First-principles data

## Ta₂WMoP₄ (space group P3m1, No. 156)
HSE06 results
remark: doubtful: it includes the strain energy of another functional's geometry
heat of formation: -0.78 eV per atom

## Ta₃AlB₈ (space group P6/mmm, No. 191)
r2SCAN results
bulk modulus B: 265 GPa

## zinc silicate-II
mBJ results
calculated energy gap: 4.88 eV
expt.: Zn2SiO4 (willemite, R-3): band gap 5.4 eV

## Sr₂BiSb₂ (space group Immm, No. 71)
HSE06 results
heat of formation: -0.86 eV per atom